Relaxed structures from a DFT study of the reaction SiH2CH3* → SiH(CH3)* + H* (decomposition of an adsorbed fragment; the group's H moves to a surface Ge atom that is three or more bonds from its site, and its Si atom bonds to a surface Ge atom that is two bonds from its site) at the two atoms of one dimer (Ge-SiH2CH3 and Ge-H) on otherwise clean Si(001)-2×1, with its top layer of Ge

They can include metastable forms and reference structures, such as a clean host or a free molecule. Learned potentials proposed many of the starting structures, and made any amorphous part.

A slab (CGe16H38Si97), relaxed in r2SCAN+rVV10 with the first 64 atoms held:
152
Lattice="15.3748 0 0 0 15.3748 0 0 0 25" pbc="T T F"
H 1.922 0.789 6
H 5.766 0.789 6
H 9.609 0.789 6
H 13.453 0.789 6
H 1.922 3.055 6
H 5.766 3.055 6
H 9.609 3.055 6
H 13.453 3.055 6
H 1.922 4.633 6
H 5.766 4.633 6
H 9.609 4.633 6
H 13.453 4.633 6
H 1.922 6.899 6
H 5.766 6.899 6
H 9.609 6.899 6
H 13.453 6.899 6
H 1.922 8.476 6
H 5.766 8.476 6
H 9.609 8.476 6
H 13.453 8.476 6
H 1.922 10.742 6
H 5.766 10.742 6
H 9.609 10.742 6
H 13.453 10.742 6
H 1.922 12.32 6
H 5.766 12.32 6
H 9.609 12.32 6
H 13.453 12.32 6
H 1.922 14.586 6
H 5.766 14.586 6
H 9.609 14.586 6
H 13.453 14.586 6
Si 1.922 1.922 6.968
Si 5.766 1.922 6.968
Si 9.609 1.922 6.968
Si 13.453 1.922 6.968
Si 1.922 5.766 6.968
Si 5.766 5.766 6.968
Si 9.609 5.766 6.968
Si 13.453 5.766 6.968
Si 1.922 9.609 6.968
Si 5.766 9.609 6.968
Si 9.609 9.609 6.968
Si 13.453 9.609 6.968
Si 1.922 13.453 6.968
Si 5.766 13.453 6.968
Si 9.609 13.453 6.968
Si 13.453 13.453 6.968
Si 0 1.922 8.327
Si 3.844 1.922 8.327
Si 7.687 1.922 8.327
Si 11.531 1.922 8.327
Si 0 5.766 8.327
Si 3.844 5.766 8.327
Si 7.687 5.766 8.327
Si 11.531 5.766 8.327
Si 0 9.609 8.327
Si 3.844 9.609 8.327
Si 7.687 9.609 8.327
Si 11.531 9.609 8.327
Si 0 13.453 8.327
Si 3.844 13.453 8.327
Si 7.687 13.453 8.327
Si 11.531 13.453 8.327
Si 3.894 0 9.682
Si 7.677 0 9.685
Si 11.583 0 9.685
Si 15.359 0 9.687
Si 3.862 3.845 9.685
Si 7.639 3.843 9.685
Si 11.545 3.841 9.68
Si 15.328 3.843 9.683
Si 3.896 7.687 9.686
Si 7.666 7.687 9.68
Si 11.574 7.687 9.682
Si 15.361 7.688 9.687
Si 3.863 11.53 9.686
Si 7.639 11.532 9.685
Si 11.545 11.533 9.681
Si 15.328 11.532 9.683
Si 1.944 0.001 10.963
Si 9.636 -0.001 10.968
Si 1.902 3.846 10.963
Si 9.592 3.84 10.962
Si 1.946 7.688 10.966
Si 9.622 7.687 10.956
Si 1.902 11.532 10.963
Si 9.591 11.528 10.963
Si 5.788 0.002 11.115
Si 13.474 0.001 11.125
Si 13.429 3.838 11.112
Si 5.745 3.85 11.124
Si 5.787 7.688 11.125
Si 13.468 7.688 11.115
Si 5.746 11.525 11.125
Si 13.429 11.538 11.112
Si 1.92 1.924 12.298
Si 9.607 1.922 12.305
Si 1.924 5.766 12.304
Si 9.573 5.762 12.278
Si 1.922 9.612 12.302
Si 9.57 9.608 12.284
Si 9.61 13.448 12.301
Si 1.92 13.453 12.3
Si 5.762 1.922 12.51
Si 13.449 1.925 12.52
Si 5.783 5.767 12.528
Si 13.462 5.761 12.503
Si 5.782 9.607 12.528
Si 13.461 9.615 12.503
Si 5.762 13.456 12.508
Si 13.449 13.452 12.521
Si 11.442 5.796 13.739
Si 11.441 9.582 13.742
Si 3.768 1.796 13.79
Si 11.454 1.788 13.805
Si 0.073 2.05 13.791
Si 7.752 2.051 13.794
Si 0.072 5.631 13.793
Si 7.79 5.696 13.794
Si 3.777 5.899 13.794
Si 3.777 9.48 13.791
Si 0.072 9.741 13.792
Si 7.785 9.68 13.802
Si 0.072 13.321 13.795
Si 7.754 13.336 13.783
Si 3.771 13.584 13.791
Si 11.454 13.592 13.804
Ge 8.617 0.006 14.602
Ge 2.912 3.85 14.603
Ge 10.523 3.799 14.631
Ge 0.929 7.686 14.595
Ge 2.916 11.53 14.601
Ge 10.525 11.581 14.63
Ge 0.934 15.373 14.602
Ge 8.272 7.687 15.042
Ge 10.768 7.688 15.034
Ge 3.317 0.003 15.405
Ge 10.999 0.002 15.415
Ge 0.527 3.841 15.407
Ge 8.147 3.862 15.393
Ge 3.306 7.69 15.404
Ge 0.531 11.53 15.409
Ge 8.148 11.529 15.378
H 11.397 7.686 16.437
H 6.048 7.55 17.284
Si 7.536 7.575 17.305
H 8.007 6.275 17.853
H 7.785 9.945 17.99
H 9.257 9.034 18.335
C 8.166 8.99 18.353
H 7.847 8.86 19.39

A slab (CGe16H38Si97), relaxed in r2SCAN+rVV10 with the first 64 atoms held:
152
Lattice="15.3748 0 0 0 15.3748 0 0 0 25" pbc="T T F"
H 1.922 0.789 6
H 5.766 0.789 6
H 9.609 0.789 6
H 13.453 0.789 6
H 1.922 3.055 6
H 5.766 3.055 6
H 9.609 3.055 6
H 13.453 3.055 6
H 1.922 4.633 6
H 5.766 4.633 6
H 9.609 4.633 6
H 13.453 4.633 6
H 1.922 6.899 6
H 5.766 6.899 6
H 9.609 6.899 6
H 13.453 6.899 6
H 1.922 8.476 6
H 5.766 8.476 6
H 9.609 8.476 6
H 13.453 8.476 6
H 1.922 10.742 6
H 5.766 10.742 6
H 9.609 10.742 6
H 13.453 10.742 6
H 1.922 12.32 6
H 5.766 12.32 6
H 9.609 12.32 6
H 13.453 12.32 6
H 1.922 14.586 6
H 5.766 14.586 6
H 9.609 14.586 6
H 13.453 14.586 6
Si 1.922 1.922 6.968
Si 5.766 1.922 6.968
Si 9.609 1.922 6.968
Si 13.453 1.922 6.968
Si 1.922 5.766 6.968
Si 5.766 5.766 6.968
Si 9.609 5.766 6.968
Si 13.453 5.766 6.968
Si 1.922 9.609 6.968
Si 5.766 9.609 6.968
Si 9.609 9.609 6.968
Si 13.453 9.609 6.968
Si 1.922 13.453 6.968
Si 5.766 13.453 6.968
Si 9.609 13.453 6.968
Si 13.453 13.453 6.968
Si 0 1.922 8.327
Si 3.844 1.922 8.327
Si 7.687 1.922 8.327
Si 11.531 1.922 8.327
Si 0 5.766 8.327
Si 3.844 5.766 8.327
Si 7.687 5.766 8.327
Si 11.531 5.766 8.327
Si 0 9.609 8.327
Si 3.844 9.609 8.327
Si 7.687 9.609 8.327
Si 11.531 9.609 8.327
Si 0 13.453 8.327
Si 3.844 13.453 8.327
Si 7.687 13.453 8.327
Si 11.531 13.453 8.327
Si 3.86 0 9.688
Si 7.638 0 9.687
Si 11.543 0 9.687
Si 15.324 0 9.685
Si 3.893 3.843 9.683
Si 7.674 3.841 9.681
Si 11.581 3.843 9.685
Si 15.357 3.844 9.685
Si 3.856 7.687 9.685
Si 7.644 7.687 9.682
Si 11.551 7.687 9.681
Si 15.32 7.688 9.685
Si 3.892 11.532 9.683
Si 7.674 11.534 9.68
Si 11.581 11.533 9.685
Si 15.357 11.531 9.685
Si 1.9 -0.001 10.966
Si 9.585 0 10.973
Si 1.942 3.843 10.961
Si 9.628 3.842 10.962
Si 1.896 7.687 10.961
Si 9.595 7.687 10.957
Si 1.942 11.533 10.961
Si 9.627 11.533 10.961
Si 5.745 0 11.126
Si 13.429 0 11.121
Si 5.791 3.837 11.113
Si 13.474 3.849 11.124
Si 5.749 7.686 11.112
Si 13.429 7.688 11.127
Si 5.79 11.537 11.113
Si 13.475 11.527 11.124
Si 1.926 1.923 12.3
Si 9.616 1.926 12.307
Si 1.918 5.764 12.296
Si 9.648 5.763 12.279
Si 1.917 9.611 12.295
Si 9.649 9.613 12.277
Si 9.616 13.45 12.306
Si 1.925 13.451 12.301
Si 5.772 1.924 12.522
Si 13.456 1.923 12.516
Si 5.759 5.762 12.502
Si 13.437 5.765 12.527
Si 5.758 9.612 12.501
Si 13.437 9.611 12.527
Si 5.772 13.45 12.521
Si 13.455 13.452 12.515
Si 7.779 5.802 13.739
Si 7.778 9.564 13.735
Si 0.077 1.794 13.792
Si 7.767 1.786 13.805
Si 3.774 2.053 13.795
Si 11.465 2.052 13.801
Si 3.767 5.637 13.782
Si 11.432 5.682 13.797
Si 0.069 5.897 13.79
Si 0.069 9.479 13.79
Si 3.766 9.742 13.781
Si 11.431 9.695 13.796
Si 3.774 13.325 13.794
Si 11.464 13.325 13.8
Si 0.077 13.58 13.794
Si 7.767 13.582 13.803
Ge 2.912 0.001 14.604
Ge 10.606 0.001 14.606
Ge 0.936 3.849 14.601
Ge 8.686 3.801 14.632
Ge 2.91 7.689 14.597
Ge 0.936 11.526 14.604
Ge 8.684 11.565 14.629
Ge 10.924 7.689 14.991
Ge 8.428 7.684 15.067
Ge 0.53 0 15.405
Ge 3.32 3.851 15.403
Ge 11.062 3.862 15.403
Ge 0.527 7.687 15.407
Ge 3.322 11.528 15.403
Ge 11.06 11.515 15.402
Ge 8.222 15.371 15.411
H 11.431 7.689 16.443
H 5.186 8.531 16.477
H 5.224 6.758 16.601
C 5.547 7.689 17.074
Si 7.415 7.744 17.212
H 7.854 9.004 17.867
H 7.917 6.592 18.006
H 5.083 7.749 18.061

A slab (CGe16H38Si97), relaxed in r2SCAN+rVV10 with the first 64 atoms held:
152
Lattice="15.3748 0 0 0 15.3748 0 0 0 25" pbc="T T F"
H 1.922 0.789 6
H 5.766 0.789 6
H 9.609 0.789 6
H 13.453 0.789 6
H 1.922 3.055 6
H 5.766 3.055 6
H 9.609 3.055 6
H 13.453 3.055 6
H 1.922 4.633 6
H 5.766 4.633 6
H 9.609 4.633 6
H 13.453 4.633 6
H 1.922 6.899 6
H 5.766 6.899 6
H 9.609 6.899 6
H 13.453 6.899 6
H 1.922 8.476 6
H 5.766 8.476 6
H 9.609 8.476 6
H 13.453 8.476 6
H 1.922 10.742 6
H 5.766 10.742 6
H 9.609 10.742 6
H 13.453 10.742 6
H 1.922 12.32 6
H 5.766 12.32 6
H 9.609 12.32 6
H 13.453 12.32 6
H 1.922 14.586 6
H 5.766 14.586 6
H 9.609 14.586 6
H 13.453 14.586 6
Si 1.922 1.922 6.968
Si 5.766 1.922 6.968
Si 9.609 1.922 6.968
Si 13.453 1.922 6.968
Si 1.922 5.766 6.968
Si 5.766 5.766 6.968
Si 9.609 5.766 6.968
Si 13.453 5.766 6.968
Si 1.922 9.609 6.968
Si 5.766 9.609 6.968
Si 9.609 9.609 6.968
Si 13.453 9.609 6.968
Si 1.922 13.453 6.968
Si 5.766 13.453 6.968
Si 9.609 13.453 6.968
Si 13.453 13.453 6.968
Si 0 1.922 8.327
Si 3.844 1.922 8.327
Si 7.687 1.922 8.327
Si 11.531 1.922 8.327
Si 0 5.766 8.327
Si 3.844 5.766 8.327
Si 7.687 5.766 8.327
Si 11.531 5.766 8.327
Si 0 9.609 8.327
Si 3.844 9.609 8.327
Si 7.687 9.609 8.327
Si 11.531 9.609 8.327
Si 0 13.453 8.327
Si 3.844 13.453 8.327
Si 7.687 13.453 8.327
Si 11.531 13.453 8.327
Si 3.859 0 9.686
Si 7.637 0 9.687
Si 11.542 0 9.688
Si 15.323 0 9.685
Si 3.891 3.842 9.682
Si 7.674 3.841 9.68
Si 11.583 3.842 9.683
Si 15.357 3.845 9.686
Si 3.856 7.688 9.685
Si 7.644 7.688 9.682
Si 11.554 7.688 9.68
Si 15.322 7.688 9.688
Si 3.891 11.532 9.683
Si 7.674 11.534 9.681
Si 11.581 11.532 9.685
Si 15.356 11.53 9.687
Si 1.899 0 10.964
Si 9.583 0.001 10.974
Si 1.943 3.845 10.963
Si 9.631 3.839 10.957
Si 1.898 7.688 10.967
Si 9.597 7.69 10.953
Si 1.942 11.531 10.964
Si 9.628 11.534 10.961
Si 5.743 -0.001 11.124
Si 13.427 0.001 11.122
Si 5.788 3.836 11.11
Si 13.475 3.849 11.126
Si 5.746 7.688 11.111
Si 13.43 7.687 11.129
Si 5.789 11.537 11.112
Si 13.473 11.526 11.127
Si 1.924 1.923 12.299
Si 9.616 1.927 12.309
Si 1.923 5.765 12.303
Si 9.658 5.761 12.268
Si 1.92 9.611 12.303
Si 9.648 9.613 12.278
Si 1.923 13.453 12.3
Si 9.614 13.451 12.309
Si 5.769 1.923 12.519
Si 13.455 1.923 12.518
Si 5.754 5.761 12.495
Si 13.438 5.765 12.53
Si 5.754 9.613 12.502
Si 13.435 9.609 12.532
Si 5.769 13.451 12.52
Si 13.454 13.453 12.516
Si 7.783 5.807 13.708
Si 7.776 9.57 13.731
Si 0.078 1.794 13.793
Si 7.763 1.787 13.803
Si 3.772 2.053 13.794
Si 11.464 2.053 13.805
Si 3.774 5.637 13.796
Si 11.43 5.683 13.799
Si 0.071 5.894 13.792
Si 0.068 9.478 13.794
Si 3.769 9.742 13.794
Si 11.426 9.691 13.802
Si 3.771 13.324 13.794
Si 11.463 13.326 13.802
Si 0.075 13.579 13.793
Si 7.763 13.586 13.804
Ge 2.909 0.001 14.602
Ge 10.602 0.001 14.608
Ge 0.937 3.846 14.605
Ge 8.678 3.808 14.62
Ge 2.915 7.689 14.607
Ge 0.933 11.526 14.605
Ge 8.682 11.569 14.63
Ge 10.91 7.685 14.998
Ge 8.41 7.684 15.055
Ge 0.529 -0.001 15.405
Ge 8.217 0 15.41
Ge 3.321 3.844 15.409
Ge 11.05 3.864 15.403
Ge 0.531 7.686 15.406
Ge 3.318 11.533 15.409
Ge 11.058 11.515 15.404
H 11.415 7.682 16.451
H 5.808 7.893 16.803
H 6.845 5.082 17.077
Si 7.223 7.525 17.105
C 7.316 5.781 17.773
H 8.352 5.47 17.925
H 7.761 8.513 18.078
H 6.792 5.701 18.728

A slab (CGe16H38Si97), relaxed in r2SCAN+rVV10 with the first 64 atoms held:
152
Lattice="15.3748 0 0 0 15.3748 0 0 0 25" pbc="T T F"
H 1.922 0.789 6
H 5.766 0.789 6
H 9.609 0.789 6
H 13.453 0.789 6
H 1.922 3.055 6
H 5.766 3.055 6
H 9.609 3.055 6
H 13.453 3.055 6
H 1.922 4.633 6
H 5.766 4.633 6
H 9.609 4.633 6
H 13.453 4.633 6
H 1.922 6.899 6
H 5.766 6.899 6
H 9.609 6.899 6
H 13.453 6.899 6
H 1.922 8.476 6
H 5.766 8.476 6
H 9.609 8.476 6
H 13.453 8.476 6
H 1.922 10.742 6
H 5.766 10.742 6
H 9.609 10.742 6
H 13.453 10.742 6
H 1.922 12.32 6
H 5.766 12.32 6
H 9.609 12.32 6
H 13.453 12.32 6
H 1.922 14.586 6
H 5.766 14.586 6
H 9.609 14.586 6
H 13.453 14.586 6
Si 1.922 1.922 6.968
Si 5.766 1.922 6.968
Si 9.609 1.922 6.968
Si 13.453 1.922 6.968
Si 1.922 5.766 6.968
Si 5.766 5.766 6.968
Si 9.609 5.766 6.968
Si 13.453 5.766 6.968
Si 1.922 9.609 6.968
Si 5.766 9.609 6.968
Si 9.609 9.609 6.968
Si 13.453 9.609 6.968
Si 1.922 13.453 6.968
Si 5.766 13.453 6.968
Si 9.609 13.453 6.968
Si 13.453 13.453 6.968
Si 0 1.922 8.327
Si 3.844 1.922 8.327
Si 7.687 1.922 8.327
Si 11.531 1.922 8.327
Si 0 5.766 8.327
Si 3.844 5.766 8.327
Si 7.687 5.766 8.327
Si 11.531 5.766 8.327
Si 0 9.609 8.327
Si 3.844 9.609 8.327
Si 7.687 9.609 8.327
Si 11.531 9.609 8.327
Si 0 13.453 8.327
Si 3.844 13.453 8.327
Si 7.687 13.453 8.327
Si 11.531 13.453 8.327
Si 3.874 0 9.692
Si 7.658 0 9.694
Si 11.564 0 9.679
Si 15.339 0 9.681
Si 3.881 3.844 9.679
Si 7.657 3.843 9.677
Si 11.564 3.841 9.688
Si 15.347 3.843 9.691
Si 3.874 7.688 9.693
Si 7.647 7.688 9.688
Si 11.557 7.688 9.675
Si 15.338 7.688 9.678
Si 3.881 11.53 9.679
Si 7.657 11.532 9.677
Si 11.564 11.533 9.688
Si 15.347 11.532 9.691
Si 1.91 -0.001 10.966
Si 9.622 0.001 10.971
Si 1.934 3.843 10.964
Si 9.606 3.843 10.96
Si 1.908 7.687 10.962
Si 9.61 7.688 10.955
Si 1.935 11.53 10.965
Si 9.605 11.532 10.961
Si 5.764 0 11.134
Si 13.449 0 11.113
Si 5.77 3.848 11.109
Si 13.454 3.839 11.129
Si 5.762 7.688 11.139
Si 13.443 7.688 11.103
Si 5.77 11.527 11.109
Si 13.454 11.536 11.129
Si 1.92 1.922 12.302
Si 9.603 1.926 12.304
Si 1.92 5.766 12.297
Si 9.571 5.764 12.276
Si 1.92 9.607 12.3
Si 9.57 9.612 12.278
Si 1.921 13.452 12.302
Si 9.603 13.45 12.304
Si 5.763 1.932 12.513
Si 13.449 1.916 12.523
Si 5.781 5.756 12.523
Si 13.461 5.772 12.508
Si 5.78 9.62 12.524
Si 13.462 9.603 12.508
Si 5.763 13.443 12.514
Si 13.448 13.459 12.523
Si 11.437 5.803 13.741
Si 11.437 9.573 13.741
Si 0.073 1.787 13.796
Si 11.45 1.783 13.804
Si 3.77 2.058 13.794
Si 7.753 2.054 13.796
Si 3.772 5.635 13.777
Si 7.786 5.69 13.79
Si 0.076 5.899 13.795
Si 0.076 9.472 13.798
Si 3.772 9.742 13.782
Si 7.784 9.685 13.792
Si 3.77 13.319 13.794
Si 7.754 13.321 13.796
Si 0.073 13.584 13.795
Si 11.45 13.593 13.803
Ge 2.919 0.001 14.602
Ge 8.606 0 14.605
Ge 0.93 3.843 14.602
Ge 10.526 3.799 14.628
Ge 2.925 7.687 14.603
Ge 0.929 11.529 14.603
Ge 10.526 11.577 14.627
Ge 8.262 7.687 15.024
Ge 10.754 7.688 15.042
Ge 10.991 0.001 15.413
Ge 3.313 3.854 15.401
Ge 8.15 3.864 15.395
Ge 0.537 7.685 15.417
Ge 3.313 11.525 15.404
Ge 8.151 11.511 15.395
Ge 0.536 15.373 15.409
H 11.376 7.688 16.446
H 5.1 8.356 16.574
H 5.227 6.583 16.67
C 5.515 7.523 17.15
Si 7.384 7.667 17.233
H 7.779 8.922 17.925
H 7.969 6.521 17.976
H 5.073 7.546 18.148

A slab (CGe16H38Si97), relaxed in r2SCAN+rVV10 with the first 64 atoms held:
152
Lattice="15.3748 0 0 0 15.3748 0 0 0 25" pbc="T T F"
H 1.922 0.789 6
H 5.766 0.789 6
H 9.609 0.789 6
H 13.453 0.789 6
H 1.922 3.055 6
H 5.766 3.055 6
H 9.609 3.055 6
H 13.453 3.055 6
H 1.922 4.633 6
H 5.766 4.633 6
H 9.609 4.633 6
H 13.453 4.633 6
H 1.922 6.899 6
H 5.766 6.899 6
H 9.609 6.899 6
H 13.453 6.899 6
H 1.922 8.476 6
H 5.766 8.476 6
H 9.609 8.476 6
H 13.453 8.476 6
H 1.922 10.742 6
H 5.766 10.742 6
H 9.609 10.742 6
H 13.453 10.742 6
H 1.922 12.32 6
H 5.766 12.32 6
H 9.609 12.32 6
H 13.453 12.32 6
H 1.922 14.586 6
H 5.766 14.586 6
H 9.609 14.586 6
H 13.453 14.586 6
Si 1.922 1.922 6.968
Si 5.766 1.922 6.968
Si 9.609 1.922 6.968
Si 13.453 1.922 6.968
Si 1.922 5.766 6.968
Si 5.766 5.766 6.968
Si 9.609 5.766 6.968
Si 13.453 5.766 6.968
Si 1.922 9.609 6.968
Si 5.766 9.609 6.968
Si 9.609 9.609 6.968
Si 13.453 9.609 6.968
Si 1.922 13.453 6.968
Si 5.766 13.453 6.968
Si 9.609 13.453 6.968
Si 13.453 13.453 6.968
Si 0 1.922 8.327
Si 3.844 1.922 8.327
Si 7.687 1.922 8.327
Si 11.531 1.922 8.327
Si 0 5.766 8.327
Si 3.844 5.766 8.327
Si 7.687 5.766 8.327
Si 11.531 5.766 8.327
Si 0 9.609 8.327
Si 3.844 9.609 8.327
Si 7.687 9.609 8.327
Si 11.531 9.609 8.327
Si 0 13.453 8.327
Si 3.844 13.453 8.327
Si 7.687 13.453 8.327
Si 11.531 13.453 8.327
Si 3.873 0 9.691
Si 7.658 0 9.694
Si 11.565 0 9.678
Si 15.339 0 9.68
Si 3.881 3.844 9.678
Si 7.657 3.843 9.678
Si 11.564 3.842 9.688
Si 15.347 3.844 9.692
Si 3.874 7.687 9.693
Si 7.646 7.688 9.688
Si 11.558 7.688 9.674
Si 15.339 7.688 9.679
Si 3.88 11.531 9.678
Si 7.656 11.532 9.678
Si 11.563 11.533 9.689
Si 15.347 11.531 9.692
Si 1.91 0 10.964
Si 9.623 0 10.969
Si 1.935 3.846 10.966
Si 9.606 3.843 10.961
Si 1.909 7.688 10.965
Si 9.611 7.688 10.953
Si 1.935 11.53 10.966
Si 9.605 11.532 10.962
Si 5.763 -0.001 11.133
Si 13.449 0 11.111
Si 5.769 3.848 11.108
Si 13.453 3.84 11.13
Si 5.761 7.688 11.14
Si 13.443 7.688 11.103
Si 5.768 11.527 11.108
Si 13.453 11.535 11.13
Si 1.92 1.922 12.301
Si 9.605 1.924 12.303
Si 1.923 5.767 12.303
Si 9.572 5.765 12.275
Si 1.922 9.608 12.304
Si 9.571 9.61 12.277
Si 1.92 13.453 12.301
Si 9.605 13.451 12.305
Si 5.759 1.931 12.51
Si 13.449 1.915 12.522
Si 5.779 5.755 12.524
Si 13.46 5.774 12.51
Si 5.778 9.62 12.524
Si 13.46 9.601 12.51
Si 5.762 13.442 12.512
Si 13.448 13.461 12.522
Si 11.435 5.808 13.745
Si 11.434 9.572 13.743
Si 0.073 1.787 13.794
Si 11.453 1.781 13.802
Si 7.751 2.045 13.788
Si 3.768 2.058 13.793
Si 3.776 5.635 13.791
Si 7.786 5.689 13.785
Si 0.075 5.899 13.797
Si 0.074 9.474 13.798
Si 3.776 9.742 13.791
Si 7.784 9.684 13.787
Si 3.769 13.318 13.792
Si 7.752 13.318 13.794
Si 0.073 13.585 13.793
Si 11.452 13.596 13.803
Ge 2.918 0 14.6
Ge 0.928 3.842 14.602
Ge 10.533 3.799 14.623
Ge 2.925 7.688 14.608
Ge 0.928 11.53 14.603
Ge 10.529 11.58 14.623
Ge 8.603 15.37 14.603
Ge 8.245 7.686 15.025
Ge 10.743 7.691 15.05
Ge 10.987 0.002 15.414
Ge 3.312 3.849 15.407
Ge 8.156 3.855 15.376
Ge 0.537 7.686 15.413
Ge 3.311 11.529 15.407
Ge 8.157 11.51 15.391
Ge 0.536 15.373 15.409
H 11.372 7.691 16.451
H 5.822 7.333 16.964
Si 7.252 7.698 17.19
H 7.282 9.089 17.713
H 8.007 5.494 18.033
C 8.059 6.521 18.397
H 9.109 6.778 18.545
H 7.556 6.57 19.365

A slab (CGe16H38Si97), relaxed in r2SCAN+rVV10 with the first 64 atoms held:
152
Lattice="15.3748 0 0 0 15.3748 0 0 0 25" pbc="T T F"
H 1.922 0.789 6
H 5.766 0.789 6
H 9.609 0.789 6
H 13.453 0.789 6
H 1.922 3.055 6
H 5.766 3.055 6
H 9.609 3.055 6
H 13.453 3.055 6
H 1.922 4.633 6
H 5.766 4.633 6
H 9.609 4.633 6
H 13.453 4.633 6
H 1.922 6.899 6
H 5.766 6.899 6
H 9.609 6.899 6
H 13.453 6.899 6
H 1.922 8.476 6
H 5.766 8.476 6
H 9.609 8.476 6
H 13.453 8.476 6
H 1.922 10.742 6
H 5.766 10.742 6
H 9.609 10.742 6
H 13.453 10.742 6
H 1.922 12.32 6
H 5.766 12.32 6
H 9.609 12.32 6
H 13.453 12.32 6
H 1.922 14.586 6
H 5.766 14.586 6
H 9.609 14.586 6
H 13.453 14.586 6
Si 1.922 1.922 6.968
Si 5.766 1.922 6.968
Si 9.609 1.922 6.968
Si 13.453 1.922 6.968
Si 1.922 5.766 6.968
Si 5.766 5.766 6.968
Si 9.609 5.766 6.968
Si 13.453 5.766 6.968
Si 1.922 9.609 6.968
Si 5.766 9.609 6.968
Si 9.609 9.609 6.968
Si 13.453 9.609 6.968
Si 1.922 13.453 6.968
Si 5.766 13.453 6.968
Si 9.609 13.453 6.968
Si 13.453 13.453 6.968
Si 0 1.922 8.327
Si 3.844 1.922 8.327
Si 7.687 1.922 8.327
Si 11.531 1.922 8.327
Si 0 5.766 8.327
Si 3.844 5.766 8.327
Si 7.687 5.766 8.327
Si 11.531 5.766 8.327
Si 0 9.609 8.327
Si 3.844 9.609 8.327
Si 7.687 9.609 8.327
Si 11.531 9.609 8.327
Si 0 13.453 8.327
Si 3.844 13.453 8.327
Si 7.687 13.453 8.327
Si 11.531 13.453 8.327
Si 3.873 0 9.691
Si 7.658 0.001 9.694
Si 11.565 0.001 9.678
Si 15.339 0 9.679
Si 3.88 3.844 9.677
Si 7.657 3.843 9.677
Si 11.565 3.841 9.688
Si 15.347 3.844 9.693
Si 3.874 7.688 9.693
Si 7.646 7.688 9.688
Si 11.558 7.688 9.674
Si 15.339 7.688 9.679
Si 3.88 11.53 9.678
Si 7.657 11.532 9.678
Si 11.562 11.533 9.69
Si 15.347 11.531 9.693
Si 1.91 0.001 10.964
Si 9.623 0 10.969
Si 1.936 3.845 10.966
Si 9.607 3.839 10.96
Si 1.909 7.687 10.965
Si 9.61 7.688 10.952
Si 1.935 11.53 10.966
Si 9.604 11.53 10.965
Si 5.764 0.002 11.132
Si 13.45 0.001 11.111
Si 5.768 3.848 11.106
Si 13.453 3.84 11.132
Si 5.761 7.688 11.139
Si 13.444 7.688 11.103
Si 5.769 11.527 11.107
Si 13.452 11.535 11.132
Si 1.92 1.922 12.301
Si 9.604 1.923 12.307
Si 1.924 5.767 12.304
Si 9.575 5.763 12.27
Si 1.922 9.608 12.304
Si 9.566 9.607 12.283
Si 1.921 13.453 12.3
Si 9.606 13.452 12.303
Si 5.761 1.934 12.511
Si 13.449 1.915 12.523
Si 5.779 5.755 12.521
Si 13.459 5.775 12.511
Si 5.778 9.621 12.524
Si 13.459 9.6 12.511
Si 5.761 13.444 12.509
Si 13.449 13.462 12.522
Si 11.433 5.808 13.744
Si 11.433 9.568 13.745
Si 0.073 1.787 13.795
Si 11.452 1.779 13.804
Si 3.769 2.059 13.793
Si 7.75 2.058 13.793
Si 3.778 5.635 13.79
Si 7.789 5.69 13.775
Si 0.075 5.899 13.797
Si 0.075 9.474 13.799
Si 3.776 9.743 13.791
Si 7.778 9.689 13.796
Si 3.77 13.32 13.792
Si 7.753 13.328 13.787
Si 0.073 13.586 13.793
Si 11.453 13.602 13.803
Ge 2.919 0.002 14.6
Ge 8.602 0.005 14.604
Ge 0.929 3.842 14.603
Ge 10.529 3.798 14.624
Ge 2.927 7.688 14.606
Ge 0.928 11.531 14.603
Ge 10.532 11.582 14.617
Ge 8.24 7.684 15.025
Ge 10.737 7.688 15.053
Ge 0.536 -0.001 15.409
Ge 10.987 0.003 15.418
Ge 3.313 3.85 15.407
Ge 8.153 3.869 15.386
Ge 0.54 7.686 15.414
Ge 3.311 11.531 15.406
Ge 8.163 11.525 15.383
H 11.363 7.688 16.456
H 5.831 7.05 16.901
Si 7.236 7.478 17.178
H 6.704 9.844 17.696
H 7.907 6.367 17.903
C 7.251 9.045 18.198
H 8.271 9.395 18.365
H 6.786 8.865 19.17
